## H interstitial in 4:1:1 (In:Sn:Zn) amorphous In-Sn-Zn oxide, charge -1, with H bonded to In at 1.78 Å, In at 1.80 Å, and 2.27 Å from the nearest O
DFT (r2SCAN) results
remark: a learned potential made the glass; this method's wavenumbers just missed their lab check
highest harmonic vibrational frequency of H: 1891 cm^-1
Bader net charge on hydrogen: -0.40 e

## H_O (one H on an O site) in amorphous In-Al-Zn oxide with In:Al:Zn = 3:1:2, charge -1, with H bonded to Zn at 1.71 Å, Zn at 1.79 Å, and 2.93 Å from the nearest O
DFT (r2SCAN) results
remark: a learned potential made the glass; this method's wavenumbers just missed their lab check
highest harmonic vibrational frequency of H: 1278 cm^-1
Bader net charge on hydrogen: -0.48 e

## an O vacancy holding one H in amorphous In-Sb oxide (In:Sb = 5:1), charge +1, with H bonded to In at 2.00 Å, In at 2.07 Å, and 2.73 Å from the nearest O
DFT (r2SCAN) results
remark: a learned potential made the glass; this method's wavenumbers just missed their lab check
highest harmonic vibrational frequency of H: 1031 cm^-1
Bader net charge on hydrogen: -0.50 e

## hydrogen interstitial defect in a-Sn-Zn-O, Sn/Zn = 1/1, charge -1, with H bonded to Zn at 1.62 Å, Zn at 1.77 Å, and 2.43 Å from the nearest O
DFT (r2SCAN) results
remark: a learned potential made the glass; this method's wavenumbers just missed their lab check
highest harmonic vibrational frequency of H: 1568 cm^-1
Bader net charge on hydrogen: -0.43 e